Simulation summary

O20 Sb12 Si1 (I23) was studied in r2SCANh, of the electrons alone, at long wavelengths, where its optical anisotropy Δn equals 0.000 and its refr. index equals 2.307.
Al2 Be2 O7 Sr2 (R-3m) was studied in r2SCAN, of the electrons alone, at long wavelengths, where its optical anisotropy Δn equals 0.068 and its refr. index equals 1.598.